Simulation summary

According to PBEsol on HSE06 geometries, a vacancy on the N sublattice next to H at an interstitial site in h-boron nitride [P6$_3$/mmc, No. 194] (at the measured lattice, charge +1, spin 1/2, about Cs symmetry, nucleus: B with 3 N at 1.42 to 1.45 Å, 2.5 Å from the atom with the most spin) (remark: this charge is never the stable one) has an isotropic component of the boron-11 hyperfine interaction of 24.0 MHz, an axial part b of the boron-11 hyperfine tensor (where A∥ = a + 2b) of 1.48 MHz, a C$_Q$(¹¹B) of 3.46 MHz and a Voronoi atomic spin population ρ of 0.007 electrons.